Simulation summary

Anti-site disordering in tetragonal intermetallic Al₃Hf (space group I4/mmm) (Al3Ti-type structure, Bragg-Williams order parameter 0.75, 1 for perfect order and 0 for a random alloy, static atoms, direction-averaged) was studied in PBEsol + Kubo-Greenwood (remark: not checked against measurements; spin-orbit coupling, which is left out, would probably raise it), where its residual resistivity equals 132 μΩ cm.
An In atom (bonded to 6 O; 2.56 Å from the defect) at an O vacancy holding two H (charge +2; as one H on metal and a hydroxyl; the missing O was bonded to 1 In and 3 Zn; nearest metals Zn at 2.0 Å, Zn at 2.3 Å, Zn at 2.4 Å, In at 2.4 Å and Zn at 3.2 Å) in amorphous In-Zn-O with In:Zn = 1:3 was studied in r2SCAN meta-GGA (remark: not checked against measurements; a learned potential made the glass; without the cell's charged background, about 0.2 eV higher per unit of positive charge; with the core hole its sign may differ), where its initial-state In 1s binding-energy shift (relative to its element's mean in the defect-free film) equals 0.23 eV and its initial-state In 1s binding-energy shift (relative to the same atom without the defect) equals 0.17 eV.
hexagonal intermetallic CaCu₅ (space group P6/mmm) was studied in r2SCAN meta-GGA (remark: not checked against measurements), where its share of the Fermi surface area (open sheets) equals 58 %, its share of the Fermi surface area (closed electron pockets) equals 34 % and its share of the Fermi surface area (closed hole pockets) equals 9 %.
Within HSE06 hybrid DFT, interstitial O in 4H-SiC (space group P63mc) (in its lowest form at each charge) (remark: a charge isn't stable at this strain; not checked against measurements) is found to have a transition level above the valence band top at -2% biaxial strain in the (001) plane (+1/0) of -0.093 eV.
Within CCSD(T)//ωB97X-D3(BJ), the gas-phase dissociation HfCl(OH) → HfCl + OH (remark: not checked against measurements; the spin-orbit correction may lower a closed shell slightly too much) is found to have a bond dissociation energy at 0 K of 5.82 eV.
polar o-ZrO₂ with 6.25% of the cations replaced by Gd and 1.56% of the O sites left vacant as compensation (film orientation (001), biaxial strain +3%, one Zr₃₀Gd₂O₆₃ SQS, switching path: uniform, via tetragonal) was studied in r²SCAN+rVV10 (remark: not checked against measurements; the path passes a structure below both polar states; the tetragonal structure is no minimum here, so the path may pass by others), where its switching barrier equals 13.7 meV per formula unit.
Within B3LYP-D4/C-PCM, Ge-Si bond oxidation by HO₂⁻(aq) (Ge(OSiH₃)(SiH₃)₂-SiH₃ cluster, model for SiGe under native oxide) (3 additional explicit water molecules, 1 M etchant, stepwise oxidation) (remark: this method missed its lab check; ωB97M-V's barriers for Ge and SiGe are far above those from measured etch rates) is found to have a Gibbs energy rise at 25 °C (between the two points that set ωB97M-V's barrier) of 12.5 kJ/mol.
the Σ11 (77-1)/(-5-57)[1-10] asymmetric tilt grain boundary in rock-salt MgO was studied in HSE06 hybrid DFT (remark: not checked against measurements), where its work of separation equals 2.35 J/m².
the gas-phase reaction Se(vinyl)2 → Se(vinyl) + vinyl was studied in ωB97M-V//PBE0-D3(BJ) (remark: not checked against measurements), where its bond dissociation enthalpy at 298 K equals 297.0 kJ/mol, its Gibbs energy of reaction at 298 K and 1 bar equals 246 kJ/mol, its Gibbs energy of reaction at 500 K and 1 bar equals 210 kJ/mol and its Gibbs energy of reaction at 700 K and 1 bar equals 175 kJ/mol.
Within ωB97M-V//ωB97X-D3(BJ), the gas-phase dissociative ionization e⁻ + P(CF3)2 → P(CF3) + CF3⁺ + 2 e⁻ (remark: not checked against measurements) is found to have a thermochemical threshold energy at 0 K of 11.79 eV.
Within r²SCAN+rVV10, a free-standing (100) film of 6 cation layers cut from monoclinic (P21/c) Hf0.5Zr0.5O2 (Hf and Zr in alternate planes, with 1 × (O replaced by 2 Cl) on each face per 27 Å² cell) (remark: not checked against measurements) is found to have a surface stress along the cell's 5.21 Å edge (positive if tensile) of -1.48 N/m, a surface stress perpendicular to the cell's 5.21 Å edge (positive if tensile) of -1.52 N/m and a magnitude of the shear surface stress along the cell's 5.21 Å edge of 0.00 N/m.
Within r²SCAN on HSE06 geometries, Al on Si's site in HfSiO4 (space group I41/amd) (charge +1, spin 1, about C2 symmetry, nucleus: O with 1 Si at 1.63 Å and 2 Hf at 2.11 to 2.32 Å, 2.79 Å from the atom with the most spin, mean of 2 alike) (remark: a lower, rearranged state exists) is found to have a quadrupole coupling eQVzz/h of ¹⁷O of 2.70 MHz and a net spin on the atom (in its Voronoi cell) of 0.044 electrons.